Within HSE06-D3(BJ)//r2SCAN+rVV10, the reaction O-Si(SiCl3)Cl2* + H2O2 → O-Si(SiCl3)Cl(OOH)* + HCl (co-reactant's ligand exchange; following O-H* + Si2Cl6 → O-Si(SiCl3)Cl2* + HCl; the grafted Si is bonded to one O of the surface; SiCl3 = trichlorosilyl) on low-cristobalite SiO2(101) carrying 4.9 single (Q³) SiOH groups per 100 Å² (1.63 nm² cell) is found to have a calculated thin-slab band gap including surface states before the reaction of 6.80 eV, a pre-reaction HOMO level of the slab relative to E_vac of -8.32 eV, an energy of the slab's lowest unoccupied state relative to the vacuum level before reaction of -1.52 eV, a calculated thin-slab band gap including surface states after the reaction and removal of any gaseous product of 6.25 eV, a position of the slab's highest filled level on the vacuum scale following the reaction and release of any volatile product of -8.23 eV and an energy of the slab's lowest unoccupied state relative to the vacuum level after reaction and removal of any gas-phase product of -1.98 eV.

Cr on Al's site in wurtzite AlN (P63mc) (charge +2, spin 1/2, about Cs symmetry, nucleus: Al with 4 N at 1.87 to 1.97 Å, 3.12 Å from the atom with the most spin, mean of 2 alike) was studied in PBEsol on HSE06 geometries, where its ²⁷Al C_Q equals 7.92 MHz and its net spin within the atom's Voronoi cell equals 0.006 electrons.

the reaction MoF5* + Si* → MoF4* + SiF* on Si-terminated Mo5Si3(110) was studied in RPBE//rev-vdW-DF2 (remark: a much lower path may exist), where its ΔE‡ from the separately adsorbed reactants equals 1.17 eV.

the transition state of the aqueous hydrolytic cleavage of Si-Ge in SiH2(GeH3)-GeH3 (SiGe model cluster) (1 further explicit water, in pure water, direct path with no adduct; at this point: Si-O forms, Si-Ge breaks and H transfer) was studied in B3LYP-D4/C-PCM, where its Si-Ge bond distance (bond to the leaving group) equals 3.038 Å, its absolute value of the imaginary frequency equals 122 cm-1, its length of the forming Si–O bond equals 1.767 Å and its bond angle between the attacking and departing groups equals 78 °.

Within r2SCAN, an O atom (bonded to 2 In, 1 Ga and 1 Zn; to 2 In and 1 Ga without the defect; 3.02 Å from the defect) at an O vacancy with one H 3.6 Å away (charge -1; as H on metal; the missing O was bonded to 2 In and 1 Ga; the metals nearest to the vacant site are Zn at 1.5 Å, In at 1.9 Å, Zn at 2.1 Å, Zn at 2.6 Å and Ga at 3.0 Å) in amorphous InGaZnO4 (cooled at 270 K/ps) (remark: such values missed their lab check; a learned potential made the glass; metals trap two of the electrons, and in HSE06 such forms are almost never as stable as charge +1; includes a lasting rearrangement of the glass) is found to have a C_Q(¹⁷O) of -1.72 MHz and a η_Q of 0.72.

Within r2SCAN+rVV10, wurtzite ZnO with Na on 25% of the cation sites and B on 25% of the cation sites (stress-free, one quasi-random Zn24Na12B12O48 cell) is found to have an average AIM (Bader) charge of Zn of 1.30 e, an average AIM (Bader) charge of Na of 0.86 e, an average AIM (Bader) charge of B of 2.41 e and an average AIM (Bader) charge of O of -1.47 e.

The recoil ejection of F from the surface of hydroxylated monoclinic HfO2(-111), with 2.3 terminal OH and 2.3 bridging OH per nm², then modified (OH replaced by F: 3.1 per nm²) (kick along the outward normal to the F atom, which has 2 F-Hf bonds to the surface and lies 1.11 Å below the highest atom, 1.31 nm² cell at 0 K, one trajectory after a recoil of 8.337 eV) was studied in r2SCAN molecular dynamics (remark: the fragment may still share charge with the slab where its flight was stopped), where its displacement of F along the outward surface normal after 59.38 fs equals 3.53 Å.

Within PW6B95-D3(BJ)//ωB97X-D3(BJ), the formation of RhH(CH2CHCH2)(CH3O)(CO) from Rh(CH2CHCH2)(CO) and CH3OH by gas-phase oxidative addition (remark: the same calculation in ωB97M-V missed its lab check on transition metals' reaction enthalpies) is found to have an enthalpy of reaction at 298 K of 19.3 kJ mol⁻¹.

the reaction H2O2* → OOH* + H* on Ir(111) precovered with 1.9 hfac per nm² (1.61 nm² cell, hfac: hexafluoroacetylacetonate) was studied in harmonic transition-state theory on RPBE//rev-vdW-DF2 (remark: the barrier may be far too high, as the path may not begin at the reactant's lowest pose; any barrier to entering the layer is left out; only an estimate, as no saddle converged; may be too fast, as any rise to the separated fragments isn't counted; a reactant or product has no intact minimum; further bonds break past the saddle), where its log10(reaction probability per collision from the gas) at 300 °C, site blocking by the layer ignored equals -10.3.

the Si-Si bond rupture of Si(OH)2-Si under attack by HF2⁻ (with NH4⁺) in aqueous solution, on an edge of a ten-atom cage of silicon with H caps, as on a (100) face (cluster model) (3 further explicit waters, etchant at 1 mol/L, its parts already together, associative path) was studied in r2SCAN-D4/SMD//B3LYP-D4 (remark: this method missed its lab check), where its Gibbs free energy of the reactant complex relative to the separated reactants at 25 °C equals 5.2 kJ mol⁻¹, its G(TS1) − G(separated reactants) for Si–F formation at 25 °C equals 48.4 kJ mol⁻¹, its free energy of intermediate 1 (adduct) at 25 °C with respect to the separated reactants equals 40.2 kJ mol⁻¹, its free energy of the Si–Si cleavage transition state TS2 at 25 °C relative to the reactants at infinite separation equals 39.1 kJ mol⁻¹, its ΔG(separated reactants → Int2) at 25 °C, with the bond cleaved and a new substituent on the central atom equals 19.7 kJ mol⁻¹ and its ΔG(TS3, 3 H transfers) vs. separated reactants at 25 °C equals 18.3 kJ mol⁻¹.

An O vacancy with one H 2.3 Å away (charge 0; as H on metal; the missing O was bonded to 3 Ga; the metals nearest to the vacant site are Ga at 1.6 Å, Ga at 1.7 Å, Ga at 1.9 Å, Zn at 3.2 Å and Ga at 3.3 Å) in amorphous gallium zinc oxide with an atomic Ga:Zn ratio of 5:1 was studied in HSE06 on r2SCAN geometries (remark: not checked against measurements; a learned potential made the glass; this form is never the stable one in HSE06), where its standard deviation σ of the entire In, Ga and H hyperfine pattern in ESR equals 72.2 mT, its overall ESR hyperfine broadening from In, Ga and H nuclei (standard deviation σ, single dominant nucleus excluded) equals 28.1 mT and its unpaired-spin participation ratio relative to the cell size (about 170 atoms) equals 0.041.

O_i in a-In-Ga-Zn-O (In:Ga:Zn = 5:1:6) (at a site where it rests at charge 0 as a peroxide ion, with O bonded to Ga at 1.88 Å, In at 2.37 Å, and O bonded to Zn at 2.01 Å, Zn at 2.12 Å, In at 2.36 Å) was studied in HSE06 (remark: a learned potential made the glass; not checked against measurements, and a related check on crystals missed; a single hole may be bound too weakly; one site in one model; includes a lasting rearrangement of the glass), where its effective correlation energy U equals 0.13 eV.

Within HSE06 on r2SCAN geometries, SiC (F-43m) (in biaxial tension in (110), equal strains in the plane, free along its normal) (remark: on a coarse k-mesh that may miss the band edges) is found to have a bandgap at the r2SCAN peak stress of 2.00 eV.

Within LAK on r2SCAN geometries, an O atom (bonded to 2 In and 1 Ga; 1.60 Å from the defect) at interstitial H (charge +1; as a hydroxyl; nearest metals In at 2.5 Å, In at 2.6 Å, In at 2.6 Å, In at 2.7 Å and Ga at 2.8 Å) in amorphous indium gallium zinc oxide with an atomic ratio of In:Ga:Zn = 4:1:1 (remark: such values missed their lab check; a learned potential made the glass) is found to have a C_Q(¹⁷O) of 2.38 MHz.

Within HSE06 on r2SCAN geometries, an O atom (bonded to 2 Ga and 1 Zn; 2.96 Å from the defect) at an O vacancy with one H 2.8 Å away (charge -1; as H on metal; the missing O was bonded to 1 Ga and 2 Zn; the metals nearest to the vacant site are Zn at 1.5 Å, Ga at 1.6 Å, Zn at 1.9 Å, Zn at 3.2 Å and Zn at 3.5 Å) in amorphous Ga-Zn oxide (Ga:Zn = 1:5) (remark: such values missed their lab check; a learned potential made the glass; metals trap two of the electrons, and in HSE06 such forms are almost never as stable as charge +1) is found to have a C_Q(¹⁷O) of 5.50 MHz.

Within r2SCAN+rVV10, acetic acid adsorbed on GaN(10-10), with one F on each top Ga and one H on each top N (coverage 1.01 per nm², intact) is found to have an E_def(surface) of 0.12 eV, an adsorbate contribution to the deformation energy of 0.06 eV, an adsorbate-surface interaction energy E_int at the adsorbed geometry of -1.20 eV and a nonlocal vdW term of the adsorption energy of -0.24 eV.

H-passivated Si(110) slab, one H per top Si atom, with 9.6 H per square nanometre adsorbed on it (1.25 nm² cell) was studied in rev-vdW-DF2//r2SCAN+rVV10 (remark: a rebuilt layer, which a real surface needn't reach; r2SCAN+rVV10 missed its lab check on level shifts), where its vacuum level shift relative to the unmodified surface, referenced to the electrostatic potential deep in the slab equals 0.07 eV.

a single adatom of Ta at a step of type A (square microfacet) on Ti(0001) was studied in r2SCAN+rVV10 (remark: this method missed its lab check on metal adatoms; the adatom is metastable, as it's lower once it enters or rearranges the surface), where its adsorption energy at the step foot, relative to the free atom (negative = bound) equals -6.956 eV.

Within PBEsol on HSE06 geometries, interstitial O (charge 0; 2.5 Å into the amorphous InGaZn4O7 from the interface; nearest its centre are O at 0.0 Å, In at 2.1 Å and In at 2.1 Å) in a stack of amorphous Al2O3 on amorphous InGaZn4O7 (remark: atoms' shifts narrowly missed their lab check; one small model of the interface; includes a wider rearrangement of the stack; atoms move off their sites) is found to have a defect-induced O 1s core-level binding-energy shift without final-state effects, for an individual atom 3.5 Å from the defect centre of 2.43 eV, a defect-induced Ga 2p core-level binding-energy shift without final-state effects, for an individual atom 3.5 Å from the defect centre of -0.13 eV, a defect-induced O 1s core-level binding-energy shift without final-state effects, for an individual atom 3.6 Å from the defect centre of 0.11 eV and a defect-induced Zn 2p core-level binding-energy shift without final-state effects, for an individual atom 3.6 Å from the defect centre of 0.16 eV.

Within HSE06, interstitial H (charge 0; as H on metal; nearest metals Ga at 1.7 Å, Ga at 2.7 Å, In at 2.9 Å, Ga at 3.0 Å and Ga at 3.1 Å) in amorphous indium gallium zinc oxide with an atomic ratio of In:Ga:Zn = 1:2:1 (remark: not checked against measurements; a learned potential made the glass) is found to have an energy above the mean of the adjacent charge states, positive if this form is never stable, only the hydride counted at -1 of 2.36 eV.

Tc on Mg's site in MgO (Fm-3m) (charge +2, spin 3/2, about Oh symmetry, nucleus: Tc with 6 O at 2.02 Å, part of the defect and with the most spin) was studied in HSE06 (remark: transition-metal guests' couplings missed their lab check; the orbital term is left out, and may be large), where its ⁹⁹Tc principal hyperfine coupling constant of smallest magnitude equals -340 MHz, its ⁹⁹Tc HFC tensor principal component (intermediate in magnitude) equals -340 MHz, its principal value of A(⁹⁹Tc) largest in magnitude equals -340 MHz and its core spin-polarization term in the contact hyperfine coupling of technetium-99 equals -78.0 MHz.

Within r2SCAN, an In atom (bonded to 5 O at 2.07 to 2.31 Å) in amorphous indium gallium zinc oxide with an atomic ratio of In:Ga:Zn = 10:1:1 (defect-free, quenched sample 7) (remark: such values missed their lab check, which had only other elements; a learned potential made the glass) is found to have a C_Q(¹¹⁵In) of -169 MHz and a η_Q of 0.55.

the product complex of the gas-phase ligand exchange Rh(hfac)(CO)2 + AlCl3 → RhCl(CO)2 + Al(hfac)Cl2 (singlet; hfac: hexafluoroacetylacetonate) was studied in PW6B95-D3(BJ)//ωB97X-D3(BJ) (remark: not checked against measurements), where its ΔH_298 with respect to the isolated reactants equals -160.7 kJ mol⁻¹.

The band of the rock of CH2 bonded to C and Zn (one mode per cell) at the reacting site before the step ZnEt* → Zn* + Et* (earlier: ZnEt2 dissociates at its bond to Et) on adsorbate-free Ru(0001) (1.0 nm² cell) was studied in rev-vdW-DF2 (remark: not checked against measurements), where its IR intensity per cell with the field normal to the surface equals 0.0 km/mol.

Cd impurity in CoSi2 (Fm-3m) (rich limits set by the pure elements or spontaneous vacancies, ignoring other compounds) was studied in optB86b-vdW on r2SCAN geometries (remark: not checked against measurements), where its equilibrium E_a for interstitial diffusion from the ground-state site, Co-rich equals 4.05 eV and its equilibrium E_a for interstitial diffusion from the ground-state site, Si-rich equals 3.38 eV.

Within HSE06, substitutional gold on the indium site (AuIn) in zincblende InP (F-43m) (charge +1, spin 3/2, about Td symmetry) (remark: the ground state is unsure) is found to have a net spin magnetization summed over all Au sites of 0.47 electrons, a net spin magnetization summed over all In sites of 0.21 electrons and a net spin magnetization summed over all P sites of 2.33 electrons.

Within HSE06 on r2SCAN+rVV10 geometries, bilayer of CdI2-type ZnBr2 on SnS2 in parallel AbC BcA stacking (sites lettered from the bottom) (sites lettered from the bottom, anions in capitals, strained to a common lattice) (remark: not checked against measurements) is found to have a VBM vs. upper vacuum level (at 0.32 of Γ→M) of -7.398 eV, a fraction of the VBM probability density in layer 1 from the bottom of 98 %, a fraction of the VBM probability density in layer 2 from the bottom of 2 %, a M-valley conduction band edge E_c relative to the vacuum level on the upper side of -4.941 eV, a layer 1 contribution to the CBM (layers counted from the bottom) of 99 % and a layer 2 contribution to the CBM (layers counted from the bottom) of 1 %.

The nitrogen interstitial (N_{i}) in baddeleyite (ZrO2) (net spin 1 μB at charge 0 and 0 μB at charge -1, in a metastable form at charge 0) was studied in r2SCAN (remark: one charge is never the lowest (negative U); such energies were too low in their lab check), where its E_em for electron capture at q = 0 (vertical, if radiative) equals 0.98 eV and its Franck-Condon photoionization energy for electron release from charge -1 equals 3.69 eV.

Within r2SCAN on r2SCAN+rVV10 geometries, intact adsorbed Si2H6 on bare β-Si3N4(0001) (coverage 0.67 per nm²) (remark: the surface is metastable, as it has a lower form; at best metastable, as a reacted form is lower) is found to have a change in vacuum level on adsorption (after minus before) of -0.47 eV.

An O atom (bonded to 4 In; 3.05 Å from the defect) at interstitial H (charge -1; as H on metal; nearest metals In at 1.7 Å, In at 3.1 Å, In at 3.1 Å, In at 3.2 Å and In at 3.5 Å) in In2O3 in the amorphous state was studied in r2SCAN (remark: not checked against measurements; a learned potential made the glass; usually not the lowest form at this charge; includes a lasting rearrangement of the glass; without the cell's charged background, about 0.2 eV higher per unit of positive charge; with the core hole its sign may differ), where its ΔE_B(O 1s, initial state) with respect to the pristine-film O average equals -0.05 eV and its ΔE_B(O 1s, initial state) with respect to the same site in the defect-free cell equals 0.13 eV.

BaF2 (Fm-3m) (fluorite-type structure, in shear on (111) along [11-2], other stresses relaxed) was studied in r2SCAN (remark: not checked against measurements; approximate; only a few wavevectors were tested), where its true stress at the onset of the first instability (soft phonon mode) equals 7.07 GPa and its engineering shear strain at the onset of instability equals 27.2 %.

An In atom (bonded to 5 O; 3.87 Å from the defect) at an O vacancy (charge +2; the missing O was bonded to 3 In; nearest metals In at 1.9 Å, In at 2.1 Å, In at 3.0 Å, In at 3.6 Å and In at 3.7 Å) in amorphous indium zinc oxide with an atomic In:Zn ratio of 5:1 was studied in LAK on r2SCAN geometries (remark: such values missed their lab check, which had only other elements; a learned potential made the glass; includes a lasting rearrangement of the glass), where its C_Q(¹¹⁵In) equals -179 MHz.